First-principles data

surface reaction AlClI_ads → AlCl_ads + I_ads on IrAl(110), Al/Ir termination
functional: optB88-vdW//rev-vdW-DF2
remark: this method puts whole depositions too far uphill
reaction energy E_rxn, non-interacting separate adsorbates: -0.43 eV

low-density non-crystalline InGaZnO4 (mass density 5.24 g/cm³), O atom (bonded to 2 Ga and 1 Zn; 3.98 Å from the defect) at an O vacancy (charge 0; the missing O was bonded to 1 In, 1 Ga and 2 Zn; nearest metals Ga at 1.5 Å, In at 1.9 Å, Zn at 2.4 Å, Zn at 2.5 Å and Zn at 3.6 Å)
functional: LAK on r2SCAN geometries
remark: such values missed their lab check; a learned potential made the glass
¹⁷O QCC (C_Q): 4.26 MHz

a 3-layer stack of MoS2 in AbA BcB AbA stacking, sites lettered from the bottom, anions in capitals
functional: HSE06 on r2SCAN+rVV10 geometries
remark: not checked against measurements
valence band maximum at the Γ point with respect to the top-surface vacuum level: -5.796 eV
layer-projected weight of the valence band maximum (VBM) on layer 1 from the bottom: 20 %
layer-projected weight of the valence band maximum (VBM) on layer 2 from the bottom: 60 %
layer-projected weight of the valence band maximum (VBM) on layer 3 from the bottom: 20 %
conduction band minimum at K relative to the top vacuum level: -4.216 eV
wavefunction weight on layer 1 from the bottom at the conduction band edge E_c: 50 %

(10-11)[1-210] symmetric tilt grain boundary in AlB2-type TiB2
functional: r²SCAN
remark: not checked against measurements
ideal work of separation: 3.51 J m-2

h-BN [P63/mmc], Hf on B's site
functional: G₀W₀@r2SCAN + r2SCAN+rVV10 relaxation energies
remark: spin-orbit coupling matters here, and is left out; less sure for a partly filled d or f shell; the host's gap may be too narrow; not converged with the cell's size; not checked against measurements
ε(0/1+) − E_v: 4.31 eV

oxidation of the Si–H bond in the SiGe cluster model Si(GeH3)3–H by H2O2 in aqueous solution, alternative to the lowest reaction path found, via single-step oxidation, 3 extra explicit waters, c(etchant) = 1 mol/L
functional: ωB97M-V/SMD//B3LYP-D4
remark: this method missed its lab check; probably too high, as this functional overestimates saddles with a long O-O bond
Gibbs energy of activation at 25 °C taken as the largest increase from the reactants or any preceding minimum: 175.8 kJ/mol

amorphous mixed oxide of indium, gallium and zinc in the atomic proportions 4:2:3, In atom (neighbours O at 2.13, 2.20, 2.21, 2.26, 2.26 and 2.33 Å; nearest metal Zn at 3.10 Å; 4.94 Å from the defect) at an O vacancy (charge +1; the missing O was bonded to 3 In and 1 Zn; nearest metals Zn at 2.0 Å, In at 2.1 Å, In at 2.5 Å, In at 3.0 Å and Zn at 3.6 Å)
functional: HSE06 on r2SCAN geometries
remark: a learned potential made the glass; it may ionize in a larger cell; this form is never the stable one in HSE06
integrated s spin density within the atom's PAW sphere: 0.007 electrons
p-orbital spin population in the atom's PAW sphere: 0.004 electrons
local d spin magnetization in the PAW sphere: 0.001 electrons

AlN (aluminum nitride), B-for-Al substitution (B(Al)), neutral charge state
functional: r²SCAN
on-site spring constant k_min of boron in the most compliant direction: 15.5 eV/Å²
B self-force constant in the principal direction of intermediate stiffness: 15.5 eV/Å²
largest eigenvalue of the on-site force-constant matrix of B: 17.0 eV/Å²

4H-SiC(0001) slab with one OH adsorbed on each top-layer Si atom, etch step (*C)3Si(OH) + HBr(g) → (*C)3SiBr + H2O(g) (HBr replacing OH), lateral cell size: 0.98 nm²
functional: rev-vdW-DF2//r2SCAN+rVV10
remark: not checked against measurements; on the hexagonally stacked one of this polytype's two terraces
adsorption energy ΔE_ads of the unreacted species (more negative = more strongly bound): -0.28 eV
E(separated products) − E(separated reactants): 0.45 eV
reaction energy from separated reactants to adsorbed products: 0.00 eV
desorption energy E_des of the volatile product: 0.45 eV

reaction Rh(acac)(CO)2* → Rh(CH3C(O)CHC(CH2)O)(CO)2* + H* on Rh(111) precovered with 10.2 O per nm², 1.57 nm² cell, acac: acetylacetonate
functional: harmonic transition-state theory on optB88-vdW//rev-vdW-DF2
remark: the same calculation in rev-vdW-DF2 missed its lab check on clean surfaces' barriers; may be too fast, as any rise to the separated fragments isn't counted
lg(k_fwd/s⁻¹) at 200 °C: -3.1
lg(k_fwd/s⁻¹) at 300 °C: -0.3
lg(k_fwd/s⁻¹) at 400 °C: 1.6
log10(reaction probability per collision from the gas) at 300 °C, site blocking by the layer ignored: -6.9

adsorbate-free Cu(111), surface Cu atom (bonded to 9 Cu, and to F of the adsorbate; 0.1 Å above the adsorbate-free surface's top heavy atom; one of 2 alike) beside intact adsorbed HfF4, at a coverage of 1.14/nm²
functional: r2SCAN ΔSCF on r2SCAN+rVV10 geometries
remark: its lab check passed, but had no case like this
Cu 2p3/2 binding energy (referenced to the Fermi level, calibrated to one measured line): 932.38 eV
Cu 2p3/2 relative binding energy (substrate line set to zero): -0.42 eV
initial-state part of BE(Cu 2p3/2) − BE(substrate Cu 2p3/2): -0.42 eV
core-hole screening contribution to the Cu 2p3/2 BE shift relative to the substrate signal: 0.00 eV

amorphous SiO2 with 4.1 OH per nm², reaction O-H* + Ru(C6H6)(chd) → O-Ru(C6H6)(chd·H)* (Ru(C6H6)(chd) = (benzene)(1,3-cyclohexadiene)ruthenium) at a full inhibitor layer of bis(dimethylamino)dimethylsilane (bound by SiMe2(NMe2)2 + H* → SiC4H12N* + C2H7N; 2.1 per nm²), less one molecule per cell,, 1.45 nm² cell, gas at 10 Pa
functional: transition-state theory on optB88-vdW//r2SCAN+rVV10
remark: not checked against measurements; from a constrained structure, not a true saddle; one patch of a glass that a learned potential made; the reference layer relaxed to a lower form; the slab has a lower form; with estimated vibrations
Arrhenius activation energy of the reaction from the adsorbed state at 250 °C: 1.87 eV
base-10 logarithm of the unimolecular rate constant from the adsorbed state in s⁻¹ at 250 °C: -5.5
log k_b (base 10, backward reaction, s⁻¹) at 250 °C: 0.6
log10 of the forward rate per site in s⁻¹ at 250 °C, ignoring the reverse reaction: -9.9

CF3COOH adsorbed at the hydroxylated (001) surface of anatase TiO2, with a terminal OH density of 4.7 nm⁻², undissociated, 0.78 molecules/nm²
functional: r2SCAN+rVV10
remark: the real surface's reconstruction is left out
shortest H···O hydrogen-bond distance in O-H···O, adsorbate as donor: 1.49 angstrom
largest O-H bond length change upon adsorption: 0.065 angstrom
largest C-O bond length change upon adsorption: -0.049 angstrom
largest C-F bond length change upon adsorption: -0.003 angstrom

monoclinic (P21/c) HfO2 with Ba on 6.25% of the cation sites and compensating vacancies on 3.12% of the O sites, clamped to the polar phase's (001) plane at +2% biaxial strain, in its own lowest orientation, one quasi-random Hf30Ba2O62 cell
functional: r2SCAN+rVV10
remark: the monoclinic phase is strongly distorted
density (ρ): 9.789 g/cm^3
effective infrared-active mode frequency: 318 1/cm

Mo/N-terminated β-Mo2N(001) with adsorbed MoO2Cl
functional: optB88-vdW//rev-vdW-DF2
remark: the same calculation in rev-vdW-DF2 missed its lab check on binding energies
adsorption Gibbs free energy ΔG_ads(T, p) at T = 200 °C and p = 10 Pa, harmonic approximation: -3.88 eV
adsorption Gibbs free energy ΔG_ads(T, p) at T = 300 °C and p = 10 Pa, harmonic approximation: -3.57 eV
adsorption Gibbs free energy ΔG_ads(T, p) at T = 400 °C and p = 10 Pa, harmonic approximation: -3.27 eV

regular Si-Si bond plus added oxygen in the near-interface region of SiO2-covered Si(001) (model 3), z = 1.6 Å into Si, with z = 0 at interface 1
functional: HSE06
remark: one site in one model; not checked against measurements
binding energy of O relative to a free O atom (positive if bound), charge state +1 before and after binding: 6.72 eV
binding energy of O relative to a free O atom (positive if bound), charge state 0 before and after binding: 6.96 eV
BE relative to gas-phase atomic O (E_F − E_V = 0 in Si, positive = favorable binding): 6.96 eV
binding energy relative to an isolated O atom with the Fermi level at Si midgap (positive = bound): 6.96 eV
binding energy referenced to a single O atom in vacuum (n-type limit with E_F at the Si CBM, positive for exothermic binding): 6.96 eV

aqueous complexation reaction [La(H2O)9]³⁺ + C2H3O2⁻ = [La(C2H3O2)(H2O)8]²⁺ + H2O, ligand, in any protonation state: acetate
functional: LC-ωPBE-D3(BJ)/SMD//B3LYP-D4 with no outer waters
remark: the same calculation in ωB97M-V/SMD missed its lab check; the method's mean absolute error on like measurements is 8.8 log units
log stability constant (log₁₀ K) at 25 °C: 5.1

Si, interstitial Zr (Zr(i)), in the energetically most favorable arrangement on its migration route
functional: PBEsol
remark: the same calculation in r2SCAN missed its lab check
elastic dipole P at charge +1, Fermi level at the valence band maximum, with P_ij = P δ_ij (positive for expansion of the host): 8.2 eV

gas-phase dissociation InHEt2 → InHEt + C2H5
functional: PBE0-D3(BJ)//ωB97X-D3(BJ)
remark: not checked against measurements
dissociation energy at 0 K: 2.33 eV

Si4O5N2 in the amorphous state, reaction Si-N + H2O → Si-OH + H-N of one molecule with one Si-N bond, minimum from a search over such bonds
functional: r2SCAN on r2SCAN+rVV10 geometries
remark: barely checked against measurements; a learned potential made the glass; probably about 0.2 eV too low, to judge by coupled cluster on molecules; the attacked bond doesn't fully break
reaction barrier measured from the free molecule and the empty glass: 0.17 eV

OH/H-terminated Si0.5Ge0.5(100) (OH on Si and H on Ge in each dimer, alternating sides of the row), etch step (*Ge)2(*GeH)Si(OH) + HCl(g) → (*Ge)2(*GeH)SiCl + H2O(g) (HCl replacing OH), Si site, starting coordination 1 O (1.66 Å) + 3 Ge (2.39, 2.39, 2.46 Å), rupture of the 1.66 Å bond, lateral cell area 1.22 nm²
functional: transition-state theory on HSE06-D3(BJ)//r2SCAN+rVV10 with a CCSD(T) cluster correction
remark: r2SCAN+rVV10 missed its lab check on barriers; one random arrangement of the alloy
log10(r/s⁻¹) for barrier crossing per vacant site from the gas at 1 Torr and 25 °C: -8.7
log10(r/s⁻¹) for barrier crossing per vacant site from the gas at 1 Torr and 250 °C: -4.0
log10(r/s⁻¹) for barrier crossing per vacant site from the gas at 1 Torr and 600 °C: -1.4
log10 of the elementary-step rate constant in s⁻¹ from the adsorbed state at T = 25 °C: -4.6
log10 of the elementary-step rate constant in s⁻¹ from the adsorbed state at T = 250 °C: 2.6
log10 of the elementary-step rate constant in s⁻¹ from the adsorbed state at T = 600 °C: 6.5

gaseous MgMe2, name: dimethylmagnesium
functional: ωB97M-V without VV10//ωB97X-D3(BJ)
remark: not checked against measurements
electronic contribution to the mean static polarizability: 8.41 Å^3

Mo(110) with 0.9 F per nm² on its terrace, etch step *MoOF + *F → MoOF2(g) (the Mo is an adatom, and takes F from the terrace), 1.12 nm² cell
functional: transition-state theory on RPBE//r2SCAN+rVV10
remark: not checked against measurements; the products lie above the transition state
lg(k/s⁻¹) for passage over the barrier at 25 °C: 2.0
lg(k/s⁻¹) for passage over the barrier at 250 °C: 6.8
lg(k/s⁻¹) for passage over the barrier at 600 °C: 9.3

the reaction CCHCHCHC* → CHCHCHC* + C* on Ru(0001)
functional: rev-vdW-DF2
remark: not checked against measurements
reaction energy E_rxn, non-interacting separate adsorbates: 0.32 eV

surface-bound SiI3N(CH3)2 on silicon-terminated TaSi2(10-12)
functional: rev-vdW-DF2
remark: this method missed its lab check on binding energies
adsorption Gibbs free energy ΔG_ads(T, p) at T = 200 °C and p = 10 Pa, harmonic approximation: 0.55 eV
adsorption Gibbs free energy ΔG_ads(T, p) at T = 300 °C and p = 10 Pa, harmonic approximation: 0.85 eV
adsorption Gibbs free energy ΔG_ads(T, p) at T = 400 °C and p = 10 Pa, harmonic approximation: 1.14 eV

the gas-phase dissociative electron attachment e⁻ + SiHFClBr → SiFClBr + H⁻
functional: PBE0-D3(BJ)//ωB97X-D3(BJ)
remark: not checked against measurements
thermodynamic threshold energy at 0 K: 3.15 eV

polar orthorhombic (Pca21) ZrO2 with Ge on 6.25% of the cation sites, with the dopants filling adjacent cation planes in turn, normal to the polar phase's c axis, stress-free, Zr30Ge2O64 cell, uniform polarization reversal through the tetragonal structure
functional: HSE06 on r2SCAN+rVV10 geometries
calculated energy gap (at the transition state): 5.63 eV

surface-bound SiBr2Cl on silicon-terminated Mo5Si3(110)
functional: rev-vdW-DF2
remark: this method missed its lab check
formation energy relative to HCl(g), SiH4(g), HBr(g) and H2(g): -3.60 eV

gas-phase dissociative ionization e⁻ + 1-C4H8 → allyl + CH3⁺ + 2 e⁻, parent molecule: 1-butene, allyl: allyl radical
functional: CCSD(T)//ωB97X-D3(BJ)
thermodynamic threshold energy at 0 K: 12.97 eV

8-formula-unit anatase TiO2 cell containing 2 Zn_Ti and 2 oxygen vacancies (V_O), lowest-energy configuration found, zero stress, space group P21
functional: r2SCAN+rVV10
remark: not checked against measurements; the anatase cell is probably only metastable; the anatase cell is partly reconstructed
Zn effective coordination number: 4.5
max. Zn displacement from ideal site: 1.24 angstrom
max. O displacement from ideal site: 1.26 angstrom

MgO (magnesium oxide) [Fm-3m, no. 225], lattice Mg atom given an initial recoil energy, PKA bonded to 6 O, 184-atom supercell, T = 0 K, recoil about 3° off [100] and 3° from the direction to a bonded neighbor, impact parameter 0.1 Å with the O atom 2.1 Å ahead, single trajectory at a PKA energy of 117 eV
functional: r2SCAN molecular dynamics
ΔE_pot at 3.33 fs (relative to the pristine crystal): 21.89 eV
ΔE_pot at 4.49 fs (relative to the pristine crystal): 47.13 eV
ΔE_pot at 6.68 fs (relative to the pristine crystal): 31.05 eV
ΔE_pot at 10.02 fs (relative to the pristine crystal): 67.95 eV
ΔE_pot at 15.38 fs (relative to the pristine crystal): 50.69 eV
ΔE_pot at 22.8 fs (relative to the pristine crystal): 48.28 eV

freestanding 1T-SnS2 monolayer with one Y adatom
functional: HSE06
remark: depends on the cell's size; such values missed their lab check
ε(1-/0) − E_v: 2.63 eV
E_c − ε(1-/0): -0.10 eV
ε(0/-1) vs. vacuum: -4.82 eV